First-principles data

When LaYO3 (space group P21/m) is calculated with PBE0@PBE, the calculated direct band gap is 6.701 eV. We ran DFT-PBE on TiFe15Al4 (space group P4/mmm, #123) and found that its formation energy from the elements is -0.2 eV per atom.